DFT results

Formula & Functional & Nearest Ir neighbor distance at the minimum-energy binding site [Å] & Elevation above the unadsorbed surface's outermost atom at the energetically lowest site [Å] & Bader charge at the lowest-energy site [e] & Adatom local spin magnetic moment, magnitude, by Hirshfeld analysis at the energetically most favourable site [μB] \\
\hline
Pd adatom on Ir(100) & r2SCAN+rVV10 & 2.64 & 1.80 & 0.03 & 0.00 \\